DFT results

Formula & System & Theory & Remark & Result \\
\hline
hydroxylated wurtzite ZnO(0001), with 5.6 bridging OH per nm² & ordered monolayer of the silanetriol C8H20O3Si (O-H* + R-Si(OH)3 → O-Si(OH)2R* + H2O, R = octyl), 3.7 molecules per nm², 2 per cell & rev-vdW-DF2 & this kind of calculation missed its lab check; the polar slab has an unscreened field; such changes were mostly too negative; the silanes aren't cross-linked; protons moved, so the layer isn't quite the equation's product; includes a rearrangement of the surface & coating-induced work function change Δφ from the vacuum level shift under flat-band conditions 2.15 eV \\
(111) face of bare palladium & ordered monolayer of the thiol C12H26S (R-SH → RS* + ½ H2, R = dodecyl), packing density 3.81 molecules/nm², 1 per supercell & rev-vdW-DF2 & this kind of calculation missed its lab check; r2SCAN+rVV10's magnetism here may be an artefact; such changes were mostly too negative & work function difference (coated minus uncoated) -1.61 eV \\
bare TiN(100) & ordered monolayer of the phosphonic acid C11H23O3P (R-PO(OH)2 → RPO3H* + ½ H2, R = undec-10-enyl), 3.2 molecules per nm², 2 per cell & optB88-vdW on rev-vdW-DF2 geometries & this kind of calculation missed its lab check; such changes were mostly too negative; noisy by about 0.05 eV & work function difference (coated minus uncoated) 0.60 eV \\
(0001) face of bare ruthenium & ordered monolayer of the thiol C6H6S (R-SH → RS* + ½ H2, R = phenyl), packing density 3.97 molecules/nm², 2 per supercell & r2SCAN+rVV10 on rev-vdW-DF2 geometries & this kind of calculation missed its lab check; such changes were mostly too negative; a ring has leant over, and binds through its carbons & work function difference (coated minus uncoated) -1.89 eV \\